DFT results

Task: estimate the HSE result for fergusonite LuNbO4.
Answer: calculated bandgap energy 5.25 eV